First-principles data

- SiCl on Rh(111) with 7.9 preadsorbed CO per nm², lateral cell area: 1.01 nm²: rev-vdW-DF2 minimum adsorbate–surface Si–Rh distance 2.28 angstrom, intra-adsorbate Si–Cl bond length 2.01 angstrom